First-principles data

SiGe3O8 in P2 / DFT (r2SCAN) / E_mix (ref. GeO₂ and SiO₂, both Pbcn): 12.37 meV/atom